Calculated properties

ZnSe(110) on MgTe₂(110) was studied in r2SCAN+rVV10, where its work of separation W_sep equals 0.479 J/m^2, its smallest cross-interface atomic separation equals 2.63 Å and its interface dipole barrier equals 0.320 eV.
Within r2SCAN+rVV10, MgPSe₃(0001) on Ca₂SnO₄(010) is found to have a work of separation W_sep of 0.431 J/m^2, a smallest cross-interface atomic separation of 2.98 Å and an interface dipole barrier of 0.623 eV.
Within r2SCAN+rVV10, Zn(0001) on AlGa₃N₄(010) [wurtzite (11-20)] (remark: this method failed a lab check: work of separation) is found to have a work of separation W_sep of 1.15 J/m^2.
PtSn₂(111) on Cd(0001) was studied in r2SCAN+rVV10, where its work of separation W_sep equals 0.964 J/m^2, its smallest cross-interface atomic separation equals 2.87 Å and its contact potential equals 0.515 eV.
Bi₂Ir₂O₇(100) on SnO(001) was studied in r2SCAN+rVV10 (remark: this method failed a lab check: work of separation), where its work of separation W_sep equals 0.433 J/m^2.
Within r2SCAN+rVV10, PtGeSe(010) on KF(100) is found to have a work of separation W_sep of 0.220 J/m^2, a smallest cross-interface atomic separation of 3.44 Å and an interface dipole barrier of 0.290 eV.
Rh(001) on a CaMoO₄(001) substrate was studied in r2SCAN+rVV10 (remark: this method failed a lab check: a work of adhesion's change between two substrates), where its work of separation W_sep equals 1.15 J/m^2, its Wad (capped at 2γ_metal) equals 1.15 J/m^2 and its equilibrium contact angle equals 129 deg.
InSbS₃(001) on Ag₂BaGeS₄(110) was studied in r2SCAN+rVV10, where its work of separation W_sep equals 0.497 J/m^2, its smallest cross-interface atomic separation equals 2.43 Å and its interface dipole barrier equals -0.00885 eV.
Fm-3m Mg2Sn(111) on R-3m Bi2Se3(0001) was studied in r2SCAN+rVV10, where its work of separation W_sep equals 0.540 J/m^2, its smallest cross-interface atomic separation equals 2.75 Å and its interface dipole barrier equals -1.18 eV.
Within r2SCAN+rVV10, SrTiO₃(100) on SnO(001) is found to have a work of separation W_sep of 0.552 J/m^2, a smallest cross-interface atomic separation of 3.11 Å and an interface dipole barrier of 0.863 eV.
Within r2SCAN+rVV10, GaAs(110) on CuInO₂(11-20), fit 2 is found to have a work of separation W_sep of 1.25 J/m^2, a smallest cross-interface atomic separation of 1.94 Å and an interface dipole barrier of 0.759 eV.
BaWO₄(001) on BAs(110) was studied in r2SCAN+rVV10, where its work of separation W_sep equals 0.454 J/m^2, its smallest cross-interface atomic separation equals 1.45 Å and its interface dipole barrier equals -1.05 eV.